Relaxed structures from a DFT study of these cases:
- N on O's site with added H near the interface of amorphous HfO2 on amorphous In3GaZn2O8
- N on O's site near the interface of amorphous HfO2 on amorphous In3GaZn2O8

They can include metastable forms and reference structures, such as a clean host or a free molecule. Learned potentials proposed many of the starting structures, and made any amorphous part.

A periodic cell (Ga10HHf40In30NO159Zn20, charge +2), relaxed in r2SCAN:
261
Lattice="11 0 0 0 11 0 0 0 26.6804" pbc="T T T"
O 4.333 5.798 0.343
In 1.705 9.233 0.251
O 5.068 10.925 0.478
Ga 0.807 4.06 0.73
O 3.454 8.267 0.745
In 9.607 1.808 0.932
O 10.47 5.366 0.917
Zn 5.001 1.739 1.064
O 0.406 7.745 1.125
O 7.002 5.33 1.416
Zn 6.899 7.395 1.429
O 7.385 9.641 1.488
O 8.851 7.332 1.655
In 9.59 9.371 1.78
O 0.553 2.591 1.915
O 0.67 10.177 1.901
In 1.838 0.92 1.964
Zn 5.714 4.053 2.03
O 1.923 5.032 1.957
In 4.834 9.478 1.97
In 3.619 6.514 2.125
Zn 7.192 0.396 2.284
In 8.844 5.212 2.341
O 3.526 2.099 2.417
Ga 0.697 6.408 2.402
O 9.219 0.379 2.452
O 6.37 2.22 2.457
O 9.11 3.159 2.789
O 5.368 7.589 2.776
O 3.09 10.38 2.944
Zn 3.002 3.775 3.224
O 2.065 7.282 3.348
O 4.604 4.96 3.373
O 5.732 10.666 3.563
O 10.492 5.83 3.671
In 1.505 9.21 3.69
Zn 4.2 0.837 3.828
Zn 7.62 2.457 3.898
O 10.246 9.06 3.91
In 10.951 3.361 3.979
O 0.647 1.246 4.279
O 7.901 5.557 4.289
In 9.905 0.106 4.472
In 5.785 6.454 4.588
In 9.219 7.331 4.619
O 1.839 3.873 4.741
O 7.952 0.642 4.862
O 7.258 8.006 4.912
In 6.582 9.853 5.295
O 3.478 1.268 5.519
O 6.998 3.059 5.659
O 9.76 3.574 5.702
O 3.854 6.855 5.675
O 1.834 9.315 5.773
Ga 8.076 4.576 5.884
In 2.599 5.21 6.111
In 1.518 1.029 6.205
O 6.303 5.448 6.386
O 4.737 9.621 6.444
O 9.96 7.734 6.53
Ga 3.316 8.404 6.511
O 10.596 10.972 6.521
In 7.627 1.359 6.816
Zn 5.431 3.547 6.827
Ga 4.246 0.349 6.92
Zn 0.247 9.105 6.922
O 7.439 10.289 7.167
O 0.961 5.444 7.342
O 5.586 1.472 7.399
O 3.76 4.199 7.477
In 10.625 3.869 7.647
O 8.759 5.127 7.61
O 2.732 0.271 7.949
O 0.802 2.14 7.917
Ga 9.245 6.897 7.95
Zn 6.228 6.234 8.053
O 8.877 2.179 8.209
O 2.772 8.012 8.249
In 10.285 0.561 8.55
O 7.63 7.454 8.657
O 6.161 3.723 8.797
Zn 1.476 6.596 8.796
O 0.398 9.653 8.868
In 7.095 9.464 9.021
Zn 5.684 1.786 9.34
O 10.554 7.033 9.324
Zn 2.088 1.916 9.38
In 8.083 3.797 9.491
In 4.207 4.433 9.549
In 2.437 9.816 9.494
O 8.993 10.091 9.665
O 10.133 4.252 9.8
O 5.37 6.283 9.762
O 3.952 2.387 9.916
O 6.5 0.232 10.098
O 2.617 5.719 10.169
Ga 10.295 8.829 10.221
O 4.372 9.441 10.27
O 10.357 1.191 10.511
In 3.831 7.438 10.675
O 2.241 0.441 10.806
Ga 9.858 5.921 10.821
O 7.421 2.538 11.044
O 1.939 8.281 11.027
O 1.564 3.022 11.144
O 6.769 8.896 11.108
In 8.446 0.547 11.209
O 8.079 5.222 11.177
In 6.944 6.901 11.255
O 9.16 7.636 11.272
Ga 5.529 10.254 11.481
In 10.523 2.996 11.685
Zn 0.654 0.322 11.836
H 6.088 1.844 11.871
In 3.392 1.988 11.943
O 10.723 9.598 11.962
O 3.959 4.126 12.067
In 1.966 4.884 12.062
N 8.436 2.485 12.229
O 10.875 5.321 12.217
O 5.481 1.211 12.346
O 5.041 6.874 12.445
In 1.203 8.342 12.945
O 7.88 10.57 12.976
Zn 8.077 4.169 13.065
In 8.985 8.756 13.066
O 10.855 1.419 13.194
Ga 4.837 5.19 13.255
O 5.124 9.967 13.382
O 2.12 6.477 13.52
O 2.662 1.058 13.627
O 6.335 4.323 13.767
O 7.529 7.473 13.79
O 1.161 3.9 13.934
Zn 5.739 8.137 13.891
O 10.529 7.601 13.995
Hf 6.394 0.471 14.287
Zn 3.378 10.417 14.386
O 9.222 4.758 14.473
Hf 0.083 5.668 14.454
Hf 1.182 2.055 14.732
O 2.251 8.819 14.702
Zn 9.801 0.747 14.756
O 4.264 5.348 15.019
O 5.247 1.998 15.103
O 8.087 0.424 15.406
Zn 8.259 6.693 15.439
Hf 3.087 6.998 15.425
O 0.493 10.971 15.417
O 4.864 8.053 15.593
O 10.409 2.466 15.672
Hf 5.825 3.955 15.754
O 1.515 5.844 16.001
O 5.754 10.722 16.048
O 2.478 2.442 16.243
O 7.512 2.843 16.333
O 10.031 6.021 16.323
O 3.096 10.785 16.314
O 6.973 5.479 16.383
Hf 9.27 3.945 16.455
Hf 1.361 9.773 16.717
Hf 4.322 1.28 16.835
O 7.665 7.995 16.931
Hf 5.813 8.939 17.165
Hf 7.827 0.992 17.347
O 4.691 3.466 17.342
O 2.52 7.875 17.314
O 10.823 8.343 17.39
O 0.114 4.114 17.641
Hf 0.626 6.464 17.744
O 9.501 10.726 17.659
Hf 1.998 3.356 17.943
O 8.609 4.654 18.245
O 5.947 1.298 18.259
O 9.232 2.099 18.289
Hf 7.075 6.037 18.349
Hf 9.032 8.839 18.29
O 5.307 7.385 18.369
O 4.508 9.896 18.508
O 7.219 10.06 18.453
O 1.302 10.694 18.504
O 3.372 1.922 18.677
O 2.188 5.19 18.777
O 0.899 2.143 19.151
Hf 10.485 0.569 19.262
Hf 5.245 3.027 19.437
O 5.988 4.848 19.378
Hf 3.606 8.149 19.359
Hf 10.043 3.687 19.47
O 10.666 5.874 19.542
O 8.348 7.224 19.453
O 1.472 7.71 19.73
O 10.011 9.496 19.979
Hf 5.901 10.701 20.01
Hf 2.512 0.686 20.09
O 6.839 2.442 20.473
O 4.532 1.04 20.713
O 9.825 1.943 20.728
Hf 1.524 5.78 20.681
O 3.624 6.61 20.69
O 2.724 9.701 20.718
O 8.714 4.524 20.761
O 5.099 9.04 20.891
O 0.648 0.183 21.023
O 0.489 3.992 21.062
Hf 9.284 6.374 21.146
O 4.302 3.69 21.153
Hf 0.702 9.077 21.186
O 7.351 10.665 21.343
O 2.312 1.926 21.725
O 0.097 6.976 21.902
Hf 7.476 3.478 21.98
Hf 0.325 2.14 22.091
O 7.994 7.627 22.069
Hf 4.4 5.485 22.233
O 6.413 5.199 22.39
O 2.265 5.62 22.565
Hf 3.908 9.111 22.564
Hf 8.206 9.536 22.641
Hf 4.156 2.144 22.658
O 1.963 8.545 22.809
O 10.22 9.395 22.785
O 4.186 0.009 23.1
O 8.86 5.41 23.107
O 6.2 2.344 23.247
O 8.912 2.62 23.252
O 4.828 7.366 23.276
O 0.616 0.658 23.733
O 4.06 4.038 23.658
O 0.447 3.241 23.823
Hf 7.236 6.608 23.787
Hf 1.345 6.862 23.836
O 8.626 10.917 24.232
O 7.271 8.667 24.254
Hf 9.73 4.19 24.518
Hf 7.553 1.682 24.648
O 3.239 1.823 24.579
Hf 10.507 10.237 24.683
O 3.705 9.169 24.847
O 6.123 0.202 24.913
O 10.919 5.901 24.918
O 5.738 5.786 24.996
O 2.8 6.281 25.066
Hf 4.114 0.08 25.232
O 0.57 8.487 25.24
Hf 1.182 1.879 25.273
O 8.037 3.492 25.47
O 8.365 6.279 25.521
Hf 3.849 4.35 25.627
Hf 4.482 7.385 25.598
Hf 7.261 9.889 26.075
O 10.848 0.548 26.204
O 10.585 3.104 26.191
O 9.273 9.135 26.227
O 2.159 3.507 26.278
Zn 6.876 4.796 26.252
Hf 10.018 7.094 26.361
O 2.385 0.292 26.513
O 7.926 0.943 26.616
O 6.043 8.273 26.551
O 5.235 3.305 26.667

A periodic cell (Ga10HHf40In30NO159Zn20, charge +4, net moment 2 μB), relaxed in r2SCAN:
261
Lattice="11 0 0 0 11 0 0 0 26.6804" pbc="T T T"
O 7.884 0.892 0.007
O 4.34 5.798 0.33
In 1.688 9.242 0.252
O 5.077 10.932 0.488
Ga 0.797 4.065 0.732
O 3.432 8.258 0.72
In 9.614 1.802 0.936
O 10.444 5.367 0.902
Zn 4.926 1.755 1.053
O 0.358 7.758 1.144
O 6.996 5.369 1.408
Zn 6.903 7.413 1.469
O 7.404 9.578 1.494
O 8.825 7.329 1.68
In 9.651 9.335 1.775
O 0.536 2.597 1.918
O 0.677 10.178 1.913
In 1.814 0.927 2.013
Zn 5.704 4.059 1.98
O 1.909 5.042 1.95
In 4.755 9.475 1.957
Zn 7.152 0.422 2.091
In 3.609 6.507 2.108
In 8.837 5.178 2.347
O 9.16 0.325 2.416
O 3.509 2.104 2.42
O 6.363 2.219 2.417
Ga 0.69 6.412 2.418
O 9.088 3.122 2.781
O 5.353 7.601 2.761
O 3.082 10.386 2.979
Zn 2.989 3.785 3.226
O 4.604 4.95 3.338
O 2.069 7.293 3.334
O 5.757 10.689 3.452
O 10.481 5.807 3.668
In 1.499 9.209 3.725
Zn 4.222 0.851 3.819
Zn 7.586 2.408 3.889
O 10.243 9.035 3.914
In 10.934 3.336 3.991
O 0.635 1.201 4.251
O 7.898 5.518 4.291
In 9.878 0.078 4.469
In 5.773 6.414 4.566
In 9.198 7.307 4.625
O 1.829 3.838 4.743
O 7.93 0.618 4.844
O 7.229 7.971 4.903
In 6.571 9.841 5.215
O 3.476 1.267 5.506
O 6.991 3.012 5.666
O 9.738 3.501 5.718
O 3.862 6.806 5.703
O 1.82 9.29 5.804
Ga 8.071 4.531 5.889
In 2.608 5.147 6.129
In 1.505 1.006 6.194
O 6.293 5.376 6.36
O 4.729 9.602 6.378
O 9.913 7.723 6.547
Ga 3.315 8.371 6.506
O 10.571 10.977 6.528
In 7.646 1.323 6.81
Zn 5.439 3.473 6.838
Ga 4.247 0.325 6.887
Zn 0.202 9.103 6.913
O 7.435 10.247 7.107
O 0.956 5.369 7.349
O 5.595 1.427 7.409
O 3.79 4.142 7.494
O 8.749 5.069 7.637
In 10.583 3.829 7.663
O 2.744 0.264 7.94
O 0.772 2.106 7.943
Zn 6.138 6.284 7.928
Ga 9.226 6.834 7.944
O 8.815 2.111 8.303
O 2.797 7.982 8.265
In 10.3 0.557 8.591
Zn 1.489 6.561 8.748
O 7.593 7.403 8.7
In 7.093 9.476 8.949
O 0.416 9.646 8.864
O 6.17 3.605 8.975
Zn 5.632 1.684 9.348
O 10.567 6.966 9.298
Zn 2.097 1.878 9.356
In 2.454 9.808 9.475
In 4.198 4.373 9.557
O 5.303 6.268 9.635
O 9.023 10.02 9.612
In 8.051 3.607 9.686
O 3.931 2.319 9.921
O 10.072 4.15 9.893
O 6.523 0.202 10.142
O 2.604 5.676 10.158
Ga 10.351 8.767 10.194
O 4.425 9.381 10.216
O 10.232 1.265 10.599
In 3.785 7.403 10.618
O 2.187 0.409 10.805
Ga 9.886 5.865 10.791
In 6.94 6.893 10.885
O 1.914 8.277 11.008
O 1.62 3.01 11.136
O 6.902 8.893 11.147
In 8.475 0.304 11.222
O 9.189 7.565 11.235
O 8.053 5.19 11.253
Ga 5.56 10.137 11.454
O 7.722 2.264 11.632
In 10.634 3.04 11.778
Zn 0.611 0.327 11.858
In 3.402 1.967 11.933
O 10.687 9.591 11.942
O 4.031 4.112 12.051
In 2.03 4.871 12.061
O 10.891 5.241 12.196
O 5.107 6.882 12.345
O 5.619 1.327 12.36
N 6.791 2.132 12.677
H 6.46 3.096 12.916
In 1.212 8.342 12.936
In 8.984 8.646 13.037
O 7.986 10.517 13.065
O 10.743 1.473 13.19
Ga 4.841 5.249 13.227
Zn 8.028 5.247 13.271
O 5.177 9.959 13.325
O 2.139 6.457 13.503
O 2.662 1.005 13.59
O 6.385 4.422 13.742
O 7.614 7.265 13.843
Zn 5.801 8.064 13.831
O 1.212 3.833 13.897
O 10.55 7.523 13.94
Hf 6.424 0.485 14.269
O 9.372 4.524 14.377
Hf 0.147 5.607 14.442
Zn 3.424 10.384 14.383
O 2.276 8.803 14.675
Zn 9.806 0.707 14.833
Hf 1.212 1.996 14.753
O 4.285 5.371 14.991
O 5.255 2.042 15.085
O 0.514 10.925 15.343
O 8.08 0.443 15.445
Hf 3.11 7.016 15.425
O 4.904 8.081 15.534
Zn 8.346 6.815 15.636
O 10.487 2.409 15.746
Hf 5.832 3.981 15.773
O 1.544 5.836 15.996
O 5.726 10.762 16.05
O 2.497 2.47 16.222
O 10.038 5.989 16.248
O 7.513 2.866 16.341
O 3.081 10.808 16.29
Hf 9.297 3.902 16.439
O 6.977 5.521 16.373
Hf 1.371 9.768 16.723
Hf 4.33 1.3 16.816
O 7.669 8.076 16.942
Hf 5.798 8.98 17.154
O 4.702 3.502 17.34
O 2.516 7.905 17.284
Hf 7.816 1.013 17.369
O 10.802 8.333 17.381
O 0.126 4.151 17.633
Hf 0.634 6.465 17.741
O 9.508 10.753 17.668
Hf 2.007 3.379 17.931
O 8.629 4.691 18.205
O 5.936 1.321 18.256
O 9.236 2.137 18.278
O 5.302 7.402 18.341
Hf 9.039 8.877 18.325
Hf 7.072 6.041 18.363
O 4.502 9.917 18.504
O 7.213 10.091 18.459
O 1.3 10.71 18.487
O 3.374 1.941 18.66
O 2.194 5.214 18.765
O 0.904 2.169 19.137
Hf 10.494 0.604 19.262
Hf 5.242 3.033 19.442
O 5.998 4.853 19.392
Hf 3.623 8.165 19.373
Hf 10.048 3.717 19.461
O 10.67 5.898 19.532
O 8.345 7.24 19.453
O 1.485 7.728 19.717
O 10.018 9.521 19.993
Hf 5.899 10.718 20.015
Hf 2.518 0.704 20.082
O 6.836 2.432 20.475
O 4.527 1.055 20.709
O 9.826 1.973 20.727
O 8.697 4.543 20.733
Hf 1.532 5.798 20.677
O 3.63 6.617 20.686
O 2.726 9.72 20.718
O 5.097 9.046 20.882
O 0.655 0.206 21.014
O 0.488 4.015 21.056
Hf 9.292 6.382 21.141
O 4.299 3.696 21.151
Hf 0.713 9.095 21.186
O 7.349 10.671 21.349
O 2.315 1.942 21.721
O 0.107 6.993 21.895
Hf 7.494 3.474 21.971
Hf 0.335 2.157 22.089
O 8.004 7.632 22.069
Hf 4.404 5.488 22.227
O 6.418 5.189 22.385
O 2.271 5.628 22.559
Hf 3.913 9.121 22.567
Hf 8.206 9.541 22.639
Hf 4.154 2.154 22.659
O 1.968 8.559 22.811
O 10.218 9.412 22.785
O 4.184 0.023 23.1
O 8.864 5.391 23.095
O 6.207 2.352 23.256
O 8.899 2.611 23.272
O 4.836 7.366 23.267
O 0.614 0.663 23.737
O 4.062 4.044 23.654
O 0.445 3.244 23.825
Hf 7.237 6.592 23.763
Hf 1.35 6.869 23.825
O 7.254 8.658 24.245
O 8.608 10.906 24.267
Hf 9.73 4.18 24.524
O 3.241 1.834 24.586
Hf 7.532 1.69 24.655
Hf 10.511 10.236 24.681
O 3.731 9.172 24.837
O 6.121 0.196 24.909
O 10.926 5.896 24.904
O 5.749 5.792 24.989
O 2.812 6.29 25.057
Hf 4.111 0.085 25.233
O 0.571 8.482 25.241
Hf 1.184 1.877 25.281
O 8.044 3.466 25.515
O 8.369 6.264 25.504
Hf 3.839 4.349 25.619
Hf 4.487 7.381 25.583
Hf 7.271 9.86 26.015
O 10.839 0.542 26.212
O 10.587 3.096 26.191
Zn 6.889 4.815 26.243
O 9.27 9.114 26.223
O 2.152 3.515 26.279
Hf 10.023 7.075 26.335
O 2.385 0.292 26.517
O 6.058 8.279 26.575
O 5.234 3.309 26.658

A periodic cell (Ga10HHf40In30NO159Zn20, charge +4), relaxed in r2SCAN:
261
Lattice="11 0 0 0 11 0 0 0 26.6804" pbc="T T T"
In 1.7 9.236 0.232
O 4.337 5.809 0.329
O 5.061 10.944 0.464
Ga 0.805 4.066 0.715
O 3.45 8.274 0.73
In 9.609 1.812 0.91
O 10.47 5.371 0.904
Zn 4.984 1.757 1.046
O 0.414 7.745 1.119
O 7 5.342 1.397
Zn 6.903 7.406 1.407
O 7.386 9.644 1.466
O 8.853 7.341 1.669
In 9.587 9.384 1.759
In 1.84 0.923 1.927
O 0.553 2.596 1.902
O 1.923 5.039 1.946
In 4.825 9.488 1.943
O 0.662 10.184 1.883
Zn 5.705 4.069 2.005
In 3.615 6.529 2.106
Zn 7.181 0.421 2.206
In 8.844 5.209 2.313
O 9.21 0.391 2.43
O 3.516 2.11 2.399
O 6.36 2.236 2.435
Ga 0.701 6.412 2.399
O 9.111 3.163 2.786
O 5.37 7.604 2.761
O 3.082 10.389 2.932
Zn 2.995 3.782 3.204
O 4.598 4.973 3.367
O 2.071 7.282 3.362
O 5.723 10.686 3.522
O 10.493 5.827 3.661
In 1.499 9.215 3.664
Zn 4.189 0.852 3.804
Zn 7.61 2.444 3.868
In 10.963 3.372 3.947
O 10.245 9.076 3.905
O 0.634 1.261 4.281
O 7.904 5.561 4.264
In 9.895 0.123 4.445
In 5.801 6.444 4.538
In 9.213 7.342 4.573
O 1.847 3.888 4.742
O 7.937 0.634 4.838
O 7.25 7.988 4.958
In 6.562 9.851 5.229
O 3.471 1.303 5.499
O 7.015 3.054 5.652
O 9.774 3.593 5.684
O 3.912 6.878 5.727
Ga 8.094 4.572 5.842
O 1.815 9.35 5.765
In 2.659 5.216 6.079
In 1.506 0.991 6.185
O 6.323 5.415 6.353
O 4.735 9.65 6.43
O 10.547 0.005 6.531
O 9.938 7.741 6.512
Ga 3.306 8.443 6.491
In 7.629 1.343 6.783
Zn 5.451 3.527 6.824
Ga 4.255 0.388 6.885
Zn 0.199 9.142 6.888
O 7.415 10.281 7.12
O 1.023 5.449 7.326
O 5.596 1.499 7.406
O 3.823 4.239 7.489
In 10.69 3.892 7.567
O 8.786 5.128 7.606
O 2.738 0.296 7.915
O 0.767 2.128 7.929
Zn 6.074 6.378 7.878
Ga 9.211 6.922 7.922
O 8.846 2.191 8.194
O 2.779 8.04 8.242
In 10.265 0.601 8.585
O 7.579 7.452 8.661
Zn 1.514 6.606 8.766
O 0.401 9.693 8.848
O 6.191 3.669 8.985
In 7.04 9.541 8.963
Zn 2.113 1.924 9.319
In 8.143 3.851 9.347
O 10.559 7.03 9.289
Zn 5.66 1.771 9.365
In 2.442 9.841 9.451
In 4.196 4.423 9.574
O 5.301 6.338 9.605
O 9.009 10.034 9.594
O 10.15 4.231 9.798
O 3.93 2.361 9.868
O 6.635 0.351 10.099
O 2.622 5.746 10.182
Ga 10.326 8.807 10.171
O 4.402 9.491 10.212
O 10.059 1.332 10.587
In 3.832 7.476 10.648
O 2.118 0.459 10.728
Ga 9.898 5.91 10.776
In 6.957 6.95 10.874
O 1.96 8.328 11.029
O 6.778 8.97 11.044
O 1.639 3.036 11.107
O 8.066 5.181 11.149
In 8.412 0.274 11.24
O 9.128 7.591 11.222
Ga 5.475 10.287 11.514
In 10.659 3.081 11.677
Zn 0.606 0.321 11.831
In 3.463 1.897 11.915
O 10.685 9.581 11.913
O 4.022 4.089 11.987
In 2.043 4.871 12.071
O 10.89 5.286 12.178
O 5.348 0.992 12.325
O 5.167 6.82 12.315
O 7.88 1.975 12.838
In 1.228 8.354 12.941
O 7.908 10.407 13.03
O 10.763 1.429 13.135
N 8.941 2.566 13.114
Ga 4.938 5.14 13.149
In 9.001 8.631 13.065
Zn 7.99 5.197 13.188
O 5.174 9.798 13.445
O 2.528 0.936 13.528
O 2.111 6.444 13.5
O 6.43 4.276 13.707
O 7.627 7.205 13.799
O 1.13 3.83 13.894
Zn 5.815 7.989 13.866
O 10.567 7.557 13.958
H 9.187 2.551 14.128
Hf 6.351 0.473 14.202
Zn 3.425 10.373 14.338
O 9.311 4.654 14.437
Hf 0.152 5.627 14.455
Hf 1.119 1.953 14.691
O 2.318 8.756 14.67
O 4.301 5.331 14.89
O 5.219 2.023 15.045
O 8.024 0.482 15.404
Hf 3.135 6.965 15.396
O 0.609 10.848 15.361
Zn 9.859 0.371 15.518
O 10.34 2.357 15.649
Zn 8.336 6.775 15.612
O 4.925 7.98 15.588
Hf 5.817 3.966 15.719
O 1.558 5.808 15.997
O 5.732 10.765 16.037
O 2.42 2.397 16.181
O 7.48 2.876 16.342
O 10.054 6.01 16.283
O 3.129 10.757 16.267
O 6.964 5.508 16.366
Hf 9.267 3.93 16.477
Hf 4.302 1.299 16.781
Hf 1.478 9.692 16.768
O 7.676 8.098 16.884
Hf 5.795 8.986 17.137
Hf 7.733 1.035 17.348
O 4.639 3.494 17.281
O 2.547 7.864 17.281
O 10.829 8.335 17.385
O 9.512 10.758 17.547
O 0.103 4.097 17.593
Hf 0.648 6.458 17.75
Hf 2 3.355 17.886
O 5.887 1.324 18.233
O 8.612 4.678 18.219
O 9.204 2.111 18.259
Hf 7.046 6.046 18.349
Hf 9.037 8.863 18.288
O 5.343 7.412 18.368
O 4.503 9.901 18.498
O 7.227 10.11 18.453
O 1.311 10.69 18.48
O 3.351 1.932 18.639
O 2.178 5.18 18.751
O 0.886 2.15 19.102
Hf 10.481 0.595 19.236
O 5.974 4.841 19.349
Hf 5.206 3.032 19.426
O 8.359 7.24 19.41
Hf 3.65 8.149 19.399
Hf 10.047 3.697 19.461
O 10.671 5.871 19.512
O 1.494 7.71 19.702
O 10.008 9.55 19.936
Hf 5.887 10.712 20.014
Hf 2.506 0.7 20.078
O 6.817 2.43 20.43
O 4.513 1.053 20.691
O 9.817 1.951 20.695
O 8.699 4.529 20.731
Hf 1.532 5.776 20.672
O 3.635 6.584 20.676
O 2.717 9.715 20.712
O 5.083 9.037 20.878
O 0.64 0.199 20.99
O 0.48 3.994 21.042
O 4.3 3.697 21.148
Hf 9.283 6.375 21.136
Hf 0.706 9.086 21.17
O 7.325 10.669 21.348
O 2.299 1.939 21.707
Hf 7.464 3.463 21.946
O 0.102 6.985 21.863
O 7.988 7.63 22.037
Hf 0.311 2.14 22.085
Hf 4.405 5.49 22.249
O 6.42 5.193 22.374
O 2.261 5.623 22.554
Hf 3.894 9.125 22.573
Hf 8.2 9.536 22.63
Hf 4.145 2.152 22.653
O 1.951 8.554 22.792
O 10.218 9.401 22.752
O 4.184 0.023 23.085
O 8.881 5.428 23.08
O 6.195 2.34 23.218
O 8.909 2.625 23.218
O 4.816 7.376 23.26
O 0.612 0.662 23.709
O 4.058 4.038 23.655
O 0.444 3.246 23.807
Hf 7.25 6.603 23.773
Hf 1.344 6.864 23.83
O 7.281 8.657 24.239
O 8.626 10.915 24.218
Hf 9.725 4.197 24.502
Hf 7.549 1.681 24.625
O 3.232 1.827 24.568
Hf 10.508 10.237 24.663
O 3.7 9.178 24.829
O 6.124 0.199 24.894
O 10.924 5.901 24.908
O 5.742 5.797 24.973
O 2.8 6.287 25.053
Hf 4.114 0.089 25.222
O 0.569 8.486 25.223
Hf 1.177 1.885 25.255
O 8.028 3.494 25.439
O 8.376 6.268 25.506
Hf 3.839 4.358 25.622
Hf 4.485 7.392 25.581
Hf 7.268 9.888 26.053
O 10.845 0.55 26.181
O 10.581 3.111 26.175
Zn 6.871 4.796 26.234
O 9.276 9.132 26.212
O 2.156 3.506 26.269
Hf 10.025 7.094 26.35
O 2.38 0.294 26.496
O 6.038 8.286 26.535
O 7.92 0.949 26.602
O 5.232 3.32 26.654
